Crystal	Space group	Case	Method	Remark	Result
conversion of surface-bound cyclo[C(CHC)CHCCHCHCH] to cyclo[C(CHC)CCCHCHCH] by O adatoms, with OH* as co-product, on Ru(0001)	-	-	r²SCAN+rVV10//rev-vdW-DF2	the same calculation in rev-vdW-DF2 missed its lab check; a much lower path may exist	E_act vs. separately adsorbed reactants 2.32 eV
gas-phase dissociation SiEt(NMe2)3⁺ → SiEt(NMe2)2 + NMe2⁺	-	-	ωB97M-V//ωB97X-D3(BJ)	not checked against measurements; a ground state's spin is unsure; the ion is taken intact, though it has a lower isomer	0 K dissociation energy 5.82 eV
α-quartz SiO2(0001) with 9.7 × 10¹⁴ F atoms/cm²	-	etch step (*O)2SiF2 + HF(g) → (*O)SiF3 + *OH (HF breaking the Si-O back bond), 1.44 nm² supercell	transition-state theory on HSE06-D3(BJ)//r²SCAN+rVV10 with a CCSD(T) cluster correction	r2SCAN+rVV10 missed its lab check on barriers	log10 reaction rate (s⁻¹ per free site, from gas, 1 Torr, 25 °C) -16.3; log10 reaction rate (s⁻¹ per free site, from gas, 1 Torr, 250 °C) -8.2; log10 reaction rate (s⁻¹ per free site, from gas, 1 Torr, 600 °C) -3.8; log10 of the rate constant in s⁻¹ for passage from the adsorbed state through the TS at 25 °C -10.2; log10 of the rate constant in s⁻¹ for passage from the adsorbed state through the TS at 250 °C -0.8
polar orthorhombic (Pca21) HfO2 with Lu on 6.25% of the cation sites and compensating vacancies on 1.56% of the O sites	-	stress-free, one quasi-random Hf30Lu2O63 cell, uniform polarization reversal with the polar and spacer layers swapping roles	r²SCAN+rVV10	not checked against measurements; another path to the same state is lower	polarization switching barrier 99.9 meV per formula unit
elemental silicon	-	H–S defect pair (H(i)–S(Si)), trigonal C_3v center, charge q = +1	PBEsol at r²SCAN's lattice	-	bond length r(H–Si) at the defect centre (64-site cell, one-point Brillouin-zone sampling) 1.555 Å; mean bond length d_S–Si from the defect S to its 3 nearest Si atoms (64-atom host supercell, 1×1×1 k-mesh) 2.331 Å
N dangling bond (back-bonded to two Ga and one Al) near the Al2O3/Al0.25Ga0.75N(0001) interface	-	1.3 Å inside Al0.25Ga0.75N from interface 2 between its (000-1) N face and Al2O3, Fermi level at the Al0.25Ga0.75N valence band maximum, H2 molecule as reference	r2SCAN	one site in one model; not checked against measurements	formation energy relative to the H-passivated site (q = 0) 2.42 eV; formation energy relative to the H-passivated site (q = -1) 3.47 eV
amorphous InGaZnO4 (cooled at 3 K/ps)	-	O atom (bonded to 2 In and 2 Ga at 1.86 to 2.40 Å), defect-free, quenched sample 4	HSE06 on r²SCAN geometries	such values missed their lab check; a learned potential made the glass	¹⁷O quadrupole coupling constant (C_Q) 4.55 MHz
CHC(C)O* dissociation into CCO* and CH* on Ir(211)	-	-	optB88-vdW//rev-vdW-DF2	the same calculation in rev-vdW-DF2 missed its lab check	transition-state energy relative to the adsorbed reactant 0.90 eV
an isolated pair of neutral Te and Pt atoms	-	lowest electronic state found	scalar-relativistic r²SCAN	-	HOMO energy at 1.5 Å -5.36 eV; HOMO energy at 1.6 Å -5.31 eV; HOMO energy at 1.8 Å -5.38 eV; HOMO energy at 2 Å -5.57 eV; HOMO energy at 2.2 Å -5.78 eV
wurtzite AlN with Ga on 66.7% of the cation sites	-	stress-free, one quasi-random Ga32Al16N48 cell	HSE06 on r²SCAN+rVV10 geometries	this method missed its lab check	calculated band-gap energy (counting any defect levels) 4.00 eV
gaseous InF(OH)2	-	name: fluorodihydroxoindium	B2GP-PLYP-D3(BJ)//ωB97X-D3(BJ)	not checked against measurements	vertical ionization energy 11.72 eV; ionization energy (adiabatic) 10.71 eV; EA (vertical) 0.73 eV; EA (adiabatic) 1.64 eV; anion vertical electron detachment energy (VEDE) 2.82 eV
gas-phase ion-pair formation e⁻ + VEtCl3 → VEtCl2⁺ + Cl⁻ + e⁻	-	-	PBE0-D3(BJ)//ωB97X-D3(BJ)	not checked against measurements	thermodynamic energy threshold E_thr at 0 K 7.96 eV
the aqueous cleavage of the Si-H bond of Si-H on the dimer of a nine-atom cage cut from Si(100) and capped with H (a cluster model of silicon) by water	-	3 further explicit waters, in pure water, associative path	LC-ωPBE-D3(BJ)/SMD//B3LYP-D4	this method missed its lab check	largest free energy barrier at 25 °C measured from the reactants or any preceding minimum 140.4 kJ/mol; log10(k_Eyring/s⁻¹) per bond at 25 °C in pure water -11.8
bare (010) surface of α-MoO3	-	ligand transfer O* + TiF4 → O-TiF3* + F*, which hands F to a top Mo atom (originally bonded to 6 O), surface unit cell of 1.29 nm²	transition-state theory on RPBE//r²SCAN+rVV10	not checked against measurements; a lower path may exist; the slab may be too thin	log10 of the rate per empty site in s⁻¹ for gas-phase reactant at 1 Torr crossing the barrier at 150 °C -17.6; log10 of the rate per empty site in s⁻¹ for gas-phase reactant at 1 Torr crossing the barrier at 250 °C -14.0; log10 of the rate per empty site in s⁻¹ for gas-phase reactant at 1 Torr crossing the barrier at 350 °C -11.6
clean (100)-oriented TiN surface	-	phenol adsorbed, 1.16 nm² slab cell, gas phase at 10 Pa	transition-state theory on r²SCAN+rVV10	not checked against measurements	log10(equilibrium coverage) of the molecularly adsorbed species at 250 °C, as a fraction of sites and with reactions neglected -2.9
clean Mo(110)	-	reaction Hf(NMe2)4 → C8H23HfN4* + H* (by C-H scission; Hf(NMe2)4 = tetrakis(dimethylamido)hafnium) at a full inhibitor layer of butylphosphonic acid (bound by BuPO3H2 → PC4H10O3* + ½ H2; 5.9 per nm²), 1.54 nm² slab cell, gas phase at 10 Pa	transition-state theory on r²SCAN+rVV10	not checked against measurements; a surface atom is drawn up, over an unknown barrier; from a constrained structure, not a true saddle; its electronic state is in doubt; the final products' energy is unknown; the inhibitors move aside, over an unknown barrier; with estimated vibrations	log10(net TOF / s⁻¹) at 150 °C, without competing reactions -114.0; log10(net TOF / s⁻¹) at 250 °C, without competing reactions -93.4; log10(net TOF / s⁻¹) at 350 °C, without competing reactions -79.4
single chromium adatom on suspended monolayer WSe2 (1H polytype) without defects	-	-	HSE06+rVV10 on r²SCAN+rVV10 geometries	not checked against measurements; assumes that the spin changes freely	through-plane migration barrier across the sheet from the landing site 2.86 eV
monoclinic zirconium oxide	P21/c	S at the O position, ground-state configuration in each charge state	HSE06	the supercell may bias an open shell's anisotropy; not checked against measurements	variation in defect formation energy with Fermi level at the top of the valence band, charge state -1, isotropic volume change of -1.5% 107 meV; variation in defect formation energy with Fermi level at the top of the valence band, charge state -1, isotropic volume change of +1.5% -121 meV; formation enthalpy change of the defect in charge state -1 with -2% equibiaxial strain in the (001) plane, Fermi energy at the valence-band edge 738 meV; formation enthalpy change of the defect in charge state -1 with +2% equibiaxial strain in the (001) plane, Fermi energy at the valence-band edge -596 meV; strain-induced shift in formation energy for charge state q = -1 with EF at the valence band maximum, uniaxial stress along [100], ε = -1% 48 meV; strain-induced shift in formation energy for charge state q = -1 with EF at the valence band maximum, uniaxial stress along [100], ε = +1% -56 meV
OH-terminated amorphous HfO2 (6.7 OH nm⁻²)	-	reaction O-H* + Hf(NMe2)4 → O-Hf(NMe2)3* + HNMe2 (Hf(NMe2)4 = tetrakis(dimethylamido)hafnium) at a full inhibitor layer of pivalic acid (bound by tBuCOOH + OH* → C5H9O2* + H2O; 3.3 per nm²), 1.19 nm² slab cell, gas phase at 10 Pa	transition-state theory on HSE06-D3(BJ)//r²SCAN+rVV10	not checked against measurements; a surface atom is drawn up, over an unknown barrier; an unconfirmed saddle; one patch of a glass that a learned potential made; with estimated vibrations	log10(net TOF / s⁻¹) at 150 °C, without competing reactions -28.9; log10(net TOF / s⁻¹) at 250 °C, without competing reactions -24.5; log10(net TOF / s⁻¹) at 350 °C, without competing reactions -21.4
Si diffusion along the Σ9 (221)[1-10] symmetric tilt grain boundary in fcc Cu	-	-	RPBE	the same calculation in r2SCAN missed its lab check	segregation energy from the energetically most favorable site in bulk copper (negative if exothermic) -0.20 eV
clean (101) surface of TiO2 (anatase, I4_1/amd)	-	etch step CH2F2(g) → CH2F (on 1 O and 1 Ti) + F (on 1 Ti) (CH2F2 breaking its C-F bond), 1.16 nm² supercell	r²SCAN+rVV10	charges from the smooth valence density	transition-state Bader charge q of the reacting titanium atom 2.36 e; transition-state Bader charge q of the reacting oxygen atom -1.07 e; transition-state Bader charge q of the reacting carbon atom 0.83 e; transition-state Bader charge q of the reacting fluorine atom -0.66 e
metallic rhodium	Fm-3m	P–vacancy complex, P in 12-fold Rh coordination	PBEsol on rescaled r²SCAN geometries	not checked against measurements; it has a very soft mode at the vacancy, so its vibrations are rough	zero-point-corrected vacancy binding energy E_bind of interstitial P (ZPE from r2SCAN, positive when binding is favorable) 3.60 eV
Bi at the coincidence interface of Cu(111) with Al-terminated α-Al2O3(0001)	-	substituting for Cu 1.6 Å from the interface plane, one solute atom per 0.72 nm², matched at 13:4 surface cells, rotated by 13.9°, Al2O3 strained by -4.2% and -4.2%	r2SCAN	not checked against measurements; an idealized interface, with no sites tried inside the Al2O3; the cell's two interfaces act on each other across the thin layer	segregation energy relative to a substitutional site in bulk Cu (negative = favorable segregation) -1.04 eV
gas-phase reaction AlH2(SiMe3) → AlH + SiHMe3	-	-	CCSD(T)//PBE0-D3(BJ)	not checked against measurements	reaction enthalpy ΔHr at T = 298 K 91.1 kJ/mol